Within HSE06 hybrid DFT, a Si dangling bond (backed by three N) near the interface of Si3N4 on GaN(1-100) (4.5 Å into the amorphous Si3N4 from interface 1) (remark: one site in one model; one charge is only metastable; this method missed its lab check) is found to have a transition level above valence band of GaN (+1/0) of 3.24 eV and a transition level above valence band of GaN (+1/-1) of 3.22 eV.